Simulation summary

HSE06 on r2SCAN+rVV10 geometries run on polar orthorhombic (Pca21) Hf0.5Zr0.5O2 with Ca on 6.25% of the cation sites and compensating vacancies on 3.12% of the O sites, clamped to the polar phase's (111) plane at -2% biaxial strain, in its own lowest orientation, one quasi-random Hf15Zr15Ca2O62 cell (remark: not checked against measurements) finished: energy relative to the polar Pca21 film = 0.0 meV per formula unit
rev-vdW-DF2 run on SiI3 adsorbed on Ni-terminated δ-Ni2Si(100) (axes b < a < c) precovered with 13.4 Si per nm², 1.05 nm² cell (remark: this method missed its lab check on clean surfaces; the surface itself rearranges; an adsorbed state may be short-lived) finished: change in adsorption energy from the clean surface (positive if weaker) = 1.27 eV
r2SCAN+rVV10 run on S-covered 4H-SiC(112̄0) (bare starting surface, 3.7 S nm⁻²), reaction H2S(g) → S(surface) + H2(g), periodic surface cell, 1.07 nm² in area (remark: this method missed its lab check on metals) finished: mean reaction energy (from zero up to this coverage) = -1.54 eV
TASK run on interstitial H near the interface of pseudomorphic Si on Si0.75Ge0.25(001), 4.1 Å inside the Si₀.₇₅Ge₀.₂₅ from interface no. 1, bonded to 2 Si for the +1 charge state, to 1 Si for the -1 charge state (remark: one site in one model; shallow levels aren't counted) finished: stable charge with the Fermi level at the VBM of Si0.75Ge0.25 = 1 e, stable charge with the Fermi level at the CBM of Si0.75Ge0.25 = -1 e
HSE run on HfO2 (Pca21), Ti on Hf's site, charge -2, spin 1, about C1 symmetry, nucleus: Hf with 7 O at 2.04 to 2.23 Å, 3.88 Å from the atom with the most spin (remark: the electron may be partly the host's own) finished: net spin on the atom (in its Voronoi cell) = 0.004 electrons, net d spin on the atom (in its PAW sphere) = 0.004 electrons
HSE06 + one-dimensional multiphonon theory run on gallium antimonide (GaSb), Cr on the Ga site (CrGa), M_tot = 3 μ_B at q = 0, M_tot = 4 μ_B at q = -1 (remark: may be a broken-symmetry spin state; from an extrapolated curve; near or past the s-wave limit, so it only shows fast capture; such values missed their lab check badly, and real capture can be far faster) finished: direct multiphonon capture cross-section at 450 K (hole capture at charge -1) = 3.3e-14 cm²
rev-vdW-DF2//r2SCAN+rVV10 run on H-terminated Ge(001)-(2×1) except at the reaction site, reaction SiH3CH3(g) → SiH2CH3* + H* (dissociative adsorption; SiH2CH3 goes to the Ge atom and H to the Sn atom) at the two atoms of one dimer (bare Ge and bare Sn), slab model with a 2.56 nm² lateral cell (remark: r2SCAN+rVV10 missed its lab check on barriers) finished: activation barrier (from the adsorbed state) = 1.08 eV, transition-state energy (relative to the separated reactants) = 0.65 eV, reverse barrier = 1.66 eV, overall barrier (largest rise from any state to a later one) = 1.08 eV
rev-vdW-DF2 run on atomic Co adsorbed on Al/Co-terminated CoAl(110) precovered with 2.2 I per nm², slab area 0.91 × 10⁻¹⁴ cm² per cell finished: net Bader charge on the adsorbate = -0.31 e, work function change on adsorption = -0.36 eV, highest harmonic wavenumber of the adsorbate = 229 cm-1
PBE0-D4//rev-vdW-DF2 run on solid Gd(thd)3(C7H10N2) (C7H10N2 has SMILES CN(C)c1ccncc1), molecular crystal, space group P21, 2 formula units per primitive cell, hypothetical packing copied from the Tb analogue (remark: the same calculation in rev-vdW-DF2 missed its lab check on differences between like compounds) finished: static sublimation energy (no vibrations) = 175.5 kJ/mol, sublimation enthalpy at 298 K (estimated as the static energy minus 2RT) = 170.5 kJ/mol, D4 dispersion part of the static sublimation energy = 225.5 kJ/mol
r²SCAN run on Zn segregant at the N-terminated Rh(111)/TiN(111) coincidence interface, substituting on the most open Rh site, one solute atom per 1.00 nm², matched at 16:13 surface cells, rotated by 13.9°, TiN strained by -0.4% and -0.4% (remark: not checked against measurements; an idealized interface, with no sites tried inside the TiN) finished: segregation energy from a substitutional site in bulk Rh (negative if bound) = -0.13 eV
optB86b-vdW on r2SCAN geometries run on zirconium diboride (ZrB₂) (P6/mmm), Ag diffusing interstitially (remark: not checked against measurements; may not be converged with the cell's size; a lower path may be missing) finished: solution energy at the highest saddle (against bulk Ag) = 13.31 eV
r2SCAN molecular dynamics run on molybdenum disulphide (MoS₂), S primary knock-on atom (PKA), 2H phase, Mo coordination 3, 150 atoms, 0 K, r2SCAN+rVV10 a and c, recoil ~3° from the direction opposite one bond, 98° from the nearest bond, polar angle 133° from c, impact parameter 0.2 Å relative to the S atom 4.8 Å ahead (remark: not checked against measurements; from the kinematics of one head-on collision with a free atom) finished: minimum Xe ion energy to give the threshold recoil (for any lasting damage) = 13.8 eV, minimum electron energy to give the threshold recoil (for any lasting damage) = 114 keV
PBE0-D3(BJ)//ωB97X-D3(BJ) run on the gas-phase ion-pair formation e⁻ + Co(vtms)(CO)2(NO) → Co(CO)2(NO)⁻ + SiMe3(vinyl)⁺ + e⁻, vtms: vinyltrimethylsilane (remark: not checked against measurements) finished: thermochemical threshold energy at 0 K = 8.29 eV
HSE06-D3//r2SCAN+rVV10 run on EtSH adsorbed on amorphous Si3N4 with 4.3 F and 4.3 NH per nm², intact molecule, surface coverage 0.86 nm^-2 (remark: not checked against measurements; one small patch, and a learned potential made the glass; the surface is metastable, as it has a lower form) finished: adsorption energy (negative if bound) = -0.66 eV
HSE06 on r2SCAN geometries run on heavily Zn-doped Si₃Ge (P-4m2) with 2.08% substitution on the Si sublattice (7.5×10²⁰ cm⁻³), ordered-alloy crystal, periodically repeated neutral dopant, C2v site next to 2 Si and 2 Ge, fixed undoped r2SCAN cell, no spin–orbit coupling (remark: not checked against measurements; another form is close in energy, and other methods may prefer it) finished: Fermi level below the valence band edge (undoped host with as many holes in rigid bands) = 0.423 eV, density of states at the Fermi level (undoped host with as many holes in rigid bands) = 5.9e+21 per eV per cm³
BEEF-vdW on rev-vdW-DF2 geometries run on unmodified GaN (101̄0) surface, ordered monolayer of the amine C10H6F17N (R-NH2 → RNH2*, R = 1H,1H,2H,2H-perfluorodecyl), 2.03 × 10¹⁴ molecules/cm², 1 per cell (remark: this kind of calculation missed its lab check; such changes were mostly too negative; protons moved, so the layer isn't quite the equation's product) finished: change in work function on coating (the step in the vacuum level, with no band bending) = -0.23 eV
DD-PBE0 on HSE06 geometries run on zinc-blende SiGe (F-43m), P on Ge's site next to P on Si's site, an ordered alloy, charge +1, spin 1/2, about C3v symmetry, nucleus: Si with 1 P at 2.30 Å and 3 Ge at 2.40 to 2.42 Å, 4.03 Å from the atom with the most spin, mean of 3 alike (remark: the isotropic part lacks core polarization) finished: isotropic ²⁹Si hyperfine coupling a = 5.41 MHz, axial ²⁹Si hyperfine coupling b (A∥ = a + 2b) = -0.85 MHz
HISS run on rutile germania, Cu on the Ge site (CuGe), M_tot = 3 μ_B at q = 0, M_tot = 2 μ_B at q = -1 (remark: such values missed their lab check) finished: emission width at 0 K (electron capture at charge 0) = 0.59 eV
harmonic transition-state theory on r2SCAN+rVV10//rev-vdW-DF2 run on Langmuir–Hinshelwood step SiH₄* + Br* → SiH₃* + HBr* on Br-precovered (6.5 Br per nm²), Si-terminated NbSi₂(101̄2), slab area 1.53 × 10⁻¹⁴ cm² per cell (remark: the same calculation in rev-vdW-DF2 missed its lab check on clean surfaces' barriers; the surface itself rearranges; the barrier may be too high, as the path starts above the reactants' lowest state; the layer rearranges into a higher form than its reference, and a lower one may exist) finished: log10 of the forward rate constant in s⁻¹ (200 °C, per site at unit coverages) = -10.2, log10 of the forward rate constant in s⁻¹ (300 °C, per site at unit coverages) = -6.4, log10 of the forward rate constant in s⁻¹ (400 °C, per site at unit coverages) = -3.7, log10 of the backward rate constant in s⁻¹ (300 °C, per site at unit coverages) = -1.5
TASK run on N on O's site with added H near the interface of amorphous Al2O3 on β-Ga2O3(-201), β-Ga₂O₃, d = 3.3 Å from interface 1 (remark: one site in one model; a metastable level in HSE06; the passivant doesn't stay bonded at the defect; includes a wider rearrangement of the stack; an unsure charge correction; its depth differs with its charge; the same calculation in HSE06 missed its lab check) finished: transition level above valence band of β-Ga2O3 (+5/+4) = 0.15 eV
r2SCAN+rVV10 run on W vacancy (V_W) close to the interface between amorphous HfO₂ and the underlying monolayer WS₂, 3.1 Å inside the 1L-WS₂ from interface 2, site with 6 bonds to S (remark: one site in one model; includes a wider rearrangement of the stack; not converged with the cell's size; the same calculation in HSE06 missed its lab check) finished: transition level above valence band of monolayer WS2 (+3/+2) = 0.17 eV
r²SCAN run on amorphous In-Ga-Zn oxide (In:Ga:Zn = 3:2:1), O atom (bonded to 2 In and 1 Ga; to 3 In and 1 Ga without the defect; 3.87 Å from the defect) at an O vacancy holding one H (charge -1; as H on metal; the missing O was bonded to 3 In; nearest metals In at 1.9 Å, In at 2.0 Å, In at 2.4 Å, In at 3.0 Å and Ga at 3.5 Å) (remark: such values missed their lab check; a learned potential made the glass; metals trap two of the electrons, and in HSE06 such forms are almost never as stable as charge +1) finished: quadrupole coupling C_Q of ¹⁷O = 5.93 MHz, field-gradient asymmetry η = 0.42
HSE run on missing O atom near the interface of a HfO₂ film on GaAs(110), depth 5.4 Å into a-HfO₂ above interface 1, the upper GaAs(110) face, bonded to 3 Hf (remark: one site in one model; the glass itself may hold the carrier; not converged with the cell's size; a lower structure may be missing; this method missed its lab check) finished: transition level above valence band of GaAs (+2/0) = 1.09 eV, transition level below conduction band of GaAs (+2/0) = 0.16 eV, transition level above valence band of amorphous HfO2 (+2/0) = 4.50 eV, transition level below conduction band of amorphous HfO2 (+2/0) = 1.05 eV
PBEsol on r2SCAN geometries run on metal-insulator-metal stack of monoclinic (010) HfO₂ with (001) TiN electrodes, La on Ti's site (1.0 Å outside the electrode's outer plane; nearest its centre are La at 0.0 Å, O at 2.3 Å and N at 2.4 Å) in a stack (remark: atoms' shifts narrowly missed their lab check; one small model of the interface; the stack has a lower, rebuilt form; includes a wider rearrangement of the stack) finished: initial-state O 1s binding-energy shift caused by the defect (one atom 2.3 Å from the defect's centre) = 0.28 eV, initial-state N 1s binding-energy shift caused by the defect (mean over 2 atoms 2.4 Å from the defect's centre) = -0.44 eV, initial-state N 1s binding-energy shift caused by the defect (mean over 2 atoms 2.5 Å from the defect's centre) = -0.39 eV, initial-state O 1s binding-energy shift caused by the defect (one atom 3.0 Å from the defect's centre) = 0.36 eV, initial-state Ti 2p binding-energy shift caused by the defect (mean over 3 atoms 3.1 Å from the defect's centre) = -0.09 eV, initial-state O 1s binding-energy shift caused by the defect (one atom 3.1 Å from the defect's centre, the lower in value of 2 sorts there) = -0.08 eV
harmonic transition-state theory on RPBE//rev-vdW-DF2 run on *N₂O → *NO + *N on CH₂CHCH₂*-precovered Ir(111), 2.9 CH₂CHCH₂* nm⁻², slab area 1.03 × 10⁻¹⁴ cm² per cell (remark: the barrier may be far too high, as the path may not begin at the reactant's lowest pose) finished: log10 of the backward rate constant in s⁻¹ (300 °C, per site at unit coverages) = -3.7, log10 of the reaction probability per collision from the gas (300 °C, if the layer doesn't block it) = -13.8
r2SCAN ΔSCF run on monoclinic HfO2(001) between TaN(001) electrodes, N atom (bonded to 1 Al at 1.86 Å and 3 Ta at 2.11 to 2.34 Å; bonded to the added Al; in the electrode's outer plane) at Al on Ta's site (0.3 Å outside the electrode's outer plane) in a stack (remark: atoms' shifts narrowly missed their lab check; one small model of the interface; the stack has a lower, rebuilt form; includes a wider rearrangement of the stack) finished: core-level N 1s binding-energy shift (relative to the same atom without the defect) = -0.72 eV
r2SCAN+rVV10//rev-vdW-DF2 run on reaction Ni(dmap)* → Ni* + dmap* on Al/Ni-terminated NiAl(110) precovered with 5.3 Al(CH3) per nm², 0.94 nm² cell, dmap: 1-dimethylamino-2-propoxide (remark: the same calculation in rev-vdW-DF2 missed its lab check on clean surfaces' barriers; an adsorbed state may be short-lived; the saddle has no imaginary mode on a rigid slab; a lower path may have been missed; DFT didn't follow the whole path) finished: reverse activation barrier from the separately adsorbed products = 1.07 eV
optB88-vdW on rev-vdW-DF2 geometries run on bare (111)-oriented rhodium surface, ordered monolayer of the thiol C6H5F9S (R-SH → RS* + ½ H2, R = 1H,1H,2H,2H-perfluorohexyl), 2.3 × 10¹⁴ molecules/cm², 1 per cell (remark: this kind of calculation missed its lab check; such changes were mostly too negative; noisy by about 0.05 eV) finished: change in work function on coating = -0.05 eV
LAK on r2SCAN geometries run on glassy Ga₂O₃, Ga atom (bonded to 4 O; 3.65 Å from the defect) at an O vacancy holding one H (charge +1; as H on metal; the missing O was bonded to 3 Ga; nearest metals Ga at 1.8 Å, Ga at 2.2 Å, Ga at 2.3 Å, Ga at 3.1 Å and Ga at 3.6 Å) (remark: such values missed their lab check; a learned potential made the glass; the sign means little, as η is near 1) finished: quadrupole coupling C_Q of ⁷¹Ga = 16.0 MHz
rev-vdW-DF2 + harmonic transition-state theory run on outward diffusion of B at the Si-terminated MnP-type RhSi(011) surface, axis setting b < a < c, 1.3 B atoms nm⁻², from the most stable site in the 2.15–4.3 Å depth window to that in the 0–2.15 Å window (remark: not checked against measurements) finished: log10 of the rate constant in s⁻¹ (200 °C) = 1.2, log10 of the rate constant in s⁻¹ (300 °C) = 3.2, log10 of the rate constant in s⁻¹ (400 °C) = 4.6
PBEsol at r2SCAN's lattice run on cubic BAs (F-43m), C on As's site, charge -1, Td symmetry, local vibrational mode: the 2nd highest of 4, mostly of atoms other than the defect's C, 3-fold degenerate, in a phonon gap (remark: its lab check passed, but had no case like this) finished: harmonic wavenumber (64-site cell, one k-point) = 579 cm-1
LAK on r2SCAN geometries run on a-Ga-Zn-O (cation ratio Ga:Zn = 1:2), Zn atom (bonded to 4 O; to 3 O without the defect; 2.57 Å from the defect) at interstitial H (charge -1; as a hydroxyl; nearest metals Zn at 2.4 Å, Zn at 2.6 Å, Zn at 2.6 Å, Zn at 2.6 Å and Zn at 2.7 Å) (remark: such values missed their lab check; a learned potential made the glass; metals trap two of the electrons, and in HSE06 such forms are almost never as stable as charge +1; includes a lasting rearrangement of the glass) finished: quadrupole coupling C_Q of ⁶⁷Zn = -29.2 MHz